First-principles data

crystal, space group, theory, remark, result
monoclinic C15H22O2, "C2, monoclinic", HSE06, -, calculated direct band gap 4.52 eV; calculated fundamental gap including spin–orbit effects 4.49 eV
tetragonal Rb2AsOF5, "I4mm, tetragonal", HSE06, -, calculated direct band gap 5.50 eV; calculated fundamental gap including spin–orbit effects 5.49 eV
cubic Cs2UI6, "Fm-3m, cubic", HSE06, -, calculated direct band gap 2.60 eV
monoclinic C12H8N2O6U, "Cc, monoclinic", HSE06, -, calculated direct band gap 4.09 eV; calculated fundamental gap including spin–orbit effects 3.86 eV; calculated lowest direct bandgap including spin-orbit interaction 3.86 eV
CsPaWO6, Imma, HSE06, -, calculated direct band gap 3.41 eV; calculated fundamental gap including spin–orbit effects 3.16 eV; calculated lowest direct bandgap including spin-orbit interaction 3.16 eV
triclinic C14H26CoO20S2, "P-1, triclinic", r2SCAN+U+rVV10, -, calculated direct band gap 2.92 eV
LaBSe3, P21/c, HSE06, -, calculated direct band gap 2.15 eV; calculated fundamental gap including spin–orbit effects 1.81 eV
monoclinic CoSbO2I, "P21/m, monoclinic", r2SCAN+U+rVV10, -, calculated direct band gap 2.01 eV; calculated fundamental gap including spin–orbit effects 1.80 eV
CaCuPdF6, P42nm, r2SCAN, -, calculated direct band gap 0.96 eV
Ca3YbN2I2, P3m1, HSE06, -, calculated direct band gap 1.80 eV; calculated fundamental gap including spin–orbit effects 1.20 eV; calculated lowest direct bandgap including spin-orbit interaction 1.24 eV
triclinic C24H20Br2N2O4, "P-1, triclinic", r2SCAN+rVV10, -, calculated direct band gap 4.25 eV
monoclinic SrTcO4F, "C2/m, monoclinic", HSE06, -, calculated direct band gap 4.71 eV; calculated fundamental gap including spin–orbit effects 4.65 eV
Sr(OH)Cl·2H2O, P4/nmm, r2SCAN+rVV10, -, calculated direct band gap 5.72 eV
Li2Fe5(PO4)4, P-1, r2SCAN+U, -, calculated direct band gap 3.13 eV
PuTiO5, C2/m, HSE06, -, calculated direct band gap 2.61 eV
Rb2Y2SnS6, C2/m, r2SCAN+rVV10, -, calculated direct band gap 2.13 eV; calculated fundamental gap including spin–orbit effects 1.79 eV
tetragonal C5H12N8O8, "I-4, tetragonal", HSE06, -, calculated direct band gap 5.32 eV; calculated fundamental gap including spin–orbit effects 5.14 eV
orthorhombic RaDyAgTe3, "Cmcm, orthorhombic", HSE06, 4f levels left out, calculated direct band gap 1.72 eV; calculated fundamental gap including spin–orbit effects 1.13 eV; calculated lowest direct bandgap including spin-orbit interaction 1.50 eV
monoclinic SrGe2F6, "C2/m, monoclinic", HSE06, -, calculated direct band gap 5.48 eV; calculated fundamental gap including spin–orbit effects 4.98 eV
C9H14CdKN3O10, P-1, HSE06, -, calculated direct band gap 6.32 eV; calculated fundamental gap including spin–orbit effects 6.29 eV
triclinic Ge2S5, "P-1, triclinic", HSE06, -, calculated direct band gap 3.04 eV; calculated fundamental gap including spin–orbit effects 2.98 eV
C14H9BrO3S, P21, HSE06, -, calculated direct band gap 2.75 eV; calculated fundamental gap including spin–orbit effects 2.75 eV
orthorhombic Ca2Sn2S5, "Cmc21, orthorhombic", HSE06, -, calculated direct band gap 1.92 eV; calculated fundamental gap including spin–orbit effects 1.83 eV; calculated lowest direct bandgap including spin-orbit interaction 1.92 eV
monoclinic Na2PuO3, "C2/c, monoclinic", HSE06, -, calculated direct band gap 3.03 eV
trigonal LiBaInF6, "P-31c, trigonal", HSE06, -, calculated direct band gap 7.74 eV; calculated fundamental gap including spin–orbit effects 7.73 eV
triclinic C20H34N4O18U2, "P-1, triclinic", r2SCAN+rVV10, -, calculated direct band gap 1.43 eV; calculated fundamental gap including spin–orbit effects 1.24 eV
half-Heusler LiAlSi, -, HSE06, -, calculated direct band gap 2.29 eV; calculated fundamental gap including spin–orbit effects 0.47 eV
orthorhombic Mg2PuN3, "Pnma, orthorhombic", HSE06, -, calculated direct band gap 2.53 eV
triclinic C9H6DyN3O7, "P-1, triclinic", HSE06, 4f levels left out, calculated direct band gap 3.26 eV
cubic Ca6NbO8, "Fm-3m, cubic", HSE06, -, calculated direct band gap 1.70 eV
C2H5NO, R3c, HSE06, -, calculated direct band gap 6.61 eV; calculated fundamental gap including spin–orbit effects 6.61 eV
orthorhombic CsYCoSe3, "Cmcm, orthorhombic", HSE06, -, calculated direct band gap 2.35 eV